DFT results

We ran r2SCAN+D3(BJ) on As substituting for S (site 4 of 4) in TaW3S8 (Imm2) (1 in 16) and found that its energy of substitution is 2.3 eV.
When a phosphorus atom occupying a nitrogen lattice site (PN) (6-fold site) in strontium mononitride (SrN) (C2/m) (sublattice concentration 1/16) is calculated with r2SCAN, the energy of substitution is -0.3 eV.